tetragonal Sr2RuNbO6 (I4/m, no. 87), +1.5% biaxial strain in (001), no Poisson relaxation / DFT (PBE) / density of states within about 0.2 eV of the Fermi level: 0.356 states/eV per atom / spin polarisation near the Fermi level: -63.57 % / largest spin moment on one atom: 0.634 μB
tetragonal Pb2CuH6 (I4/mmm, no. 139) / PET-OMAD-S (machine-learned potential) (remark: doubtful: it relaxed to a cell whose proportions differ from the given one's by over 8%) / elastic constant C44: 32.48 GPa